Calculated properties

| Formula | System | Theory | Remark | Result |
|---|---|---|---|---|
| amorphous In-Ga-Zn oxide (In:Ga:Zn = 1:2:1) | Zn atom (bonded to 5 O at 1.92 to 2.32 Å), defect-free, quenched sample 2 | LAK on r2SCAN geometries | such values missed their lab check; a learned potential made the glass | zinc-67 quadrupolar coupling C_Q 29.1 MHz |
| a-SiO2 with 4.1 Si-CH3 groups/nm² | etch step (*O)2Si(CH3)2 + H2O(g) → (*O)2Si(CH3)(OH) + CH4(g) (H2O replacing CH3), at the silicon atom that originally has 1.64 and 1.65 Å Si-O bonds and 1.84 and 1.85 Å Si-C bonds, losing the 1.85 Å bond, 1.45 nm² per cell | rev-vdW-DF2//r2SCAN+rVV10 | not checked against measurements; may include the release of crowding strain; one patch of a glass that a learned potential made; one site of one small amorphous model | ΔE (separated reactants → separated products) -1.12 eV; reaction energy ΔEr (free reactants to adsorbed products, desorption excluded) -1.38 eV |
| amorphous 5:1:3 indium-gallium-zinc oxide | In atom (neighbours O at 2.04, 2.10, 2.17, 2.29 and 2.34 Å; nearest metal Zn at 3.05 Å; 2.49 Å from the defect) at interstitial H (charge +1; as a hydroxyl; nearest metals In at 2.5 Å, In at 2.6 Å, In at 2.7 Å, In at 2.7 Å and In at 3.0 Å) | r2SCAN ΔSCF | not checked against measurements; a learned potential made the glass; without the cell's charged background, about 0.2 eV higher per unit of positive charge | In 3d BE shift vs. mean In BE of the defect-free film 0.78 eV |
| otherwise H-covered Ge(110) | band of the Ge-H stretch of GeH bonded to three Ge (one mode per cell) at the reacting site before the step SiH3CH3(g) → SiH2CH3* + H* (at two bonded surface atoms (bare Ge and bare Ge)), 1.4 nm² cell | rev-vdW-DF2 | not checked against measurements | infrared band strength per cell for out-of-plane polarisation 14 km/mol |
| amorphous InGaZnO4 quenched at 270 K/ps | Ga atom (bonded to 4 O; 3.69 Å from the defect) at interstitial H (charge -1; as H on metal; nearest metals Zn at 1.6 Å, Zn at 1.8 Å, In at 2.7 Å, Zn at 3.2 Å and Zn at 3.6 Å) | HSE06 on r2SCAN geometries | such values missed their lab check; a learned potential made the glass; the structure isn't a minimum in HSE06; usually not the lowest form at this charge | C_Q(⁷¹Ga) 18.5 MHz |
| perovskite-structured SrTiO3 | (001) film clamped to the lattice of SrMoO3, space group Ima2 | r2SCAN+rVV10 | not checked against measurements | calculated E_gap 2.6 eV |
| HCO(a) → CH(a) + O(a) on the Al-terminated (110) face of Al3Ta | - | RPBE//rev-vdW-DF2 | - | activation energy from the adsorbed reactant 0.10 eV |
| monoclinic β-Ga2O3 (C2/m) with 8.33% of the Ga atoms replaced by Sc (3.2×10²¹ cm⁻³) | ordered neutral dopants, site CN = 6 (O neighbors), undoped-host lattice (r2SCAN), w/o SOC | r2SCAN meta-GGA | not checked against measurements | doped-to-undoped conduction band velocity ratio at the filling level for one electron per dopant, corrected for supercell band folding 0.95; spectral weight retained by the unfolded CB at the energy that one electron per dopant would fill it to 91 %; Sc character of the CB (at EF for 1 e⁻ per dopant) 3.9 %; CB weight on replaced host atom (undoped, at EF for n = N_dopant) 4.0 % |
| gas-phase SiH3O elimination from AlCl2(OSiH3)⁻ yielding AlCl2⁻ | - | ωB97M-V//ωB97X-D3(BJ) | not checked against measurements | 0 K dissociation energy 4.30 eV |
| isolated slab with 2 metal-atom layers built from bulk ferroelectric Pca21 Hf0.5Zr0.5O2 in the (010) orientation | polar axis: c, ordering: alternate Hf/Zr planes, surface substitution: O → 2 F, count on each face: 2 per 27 Å² cell | one-shot HSE06 on r2SCAN+rVV10 orbitals and geometries | this method missed its lab check; it may have no barrier to the lower form; only metastable; the k-mesh can miss a band edge | ionization energy from the bulk VBM averaged over both surfaces 10.70 eV |
| the gas-phase reaction Al(CH3CH(CH2)CH3)2(Me-amd) → Al(CH3NC(CH2)NCH3)(CH3CH(CH2)CH3) + CH3CH(CH3)CH3 | Me-amd: N,N'-dimethylacetamidinate | RPBE//PBE0-D3(BJ) | not checked against measurements | ΔH_rxn at 298 K 82.5 kJ/mol |
| isolated system of one neutral rhodium atom and one neutral tungsten atom | lowest state identified, spin-unrestricted SCF | scalar-relativistic r2SCAN | spin-contaminated, so the true ground state's may differ | twice the total spin projection (2S_z) at 0.8 Å 3 |